Calculated properties

According to DFT-HSE06, Y4Cu4Se3STe4 in Pm has a cell volume per atom of 27.3 Å³/atom. At the PET-OMat-S (machine-learned potential) level, Co8Fe4AlSi3 in Pm-3m shows a cell volume per atom of 11.2 Å³/atom. According to DFT-PBEsol, In3Sc2N5 in C2/m (+3% uniaxial strain along [001]) has a direction-averaged hole mass mh (harmonic mean) of 0.451 m_0, a strain-induced change in total energy of 10.60 meV atom⁻¹ and a longitudinal stress in uniaxial tension (+) or compression (−) of 9.647 GPa. At the WC level, VCrMnGe in F-43m (-3.6% uniaxial strain along [110]) (remark: doubtful: differences from other cells or methods may come from unequal k-meshes, smearings or other settings) shows an electron spin polarization in an energy window around EF of -54.40 %, a largest single-site spin moment (m_max) of 1.181 Bohr magnetons, a magnetocrystalline anisotropy energy (positive for an easy axis) of -0.005 meV atom⁻¹ and a volumetric magnetocrystalline anisotropy Kmc (positive for easy axis, negative for easy plane) of -0.066 MJ/m³.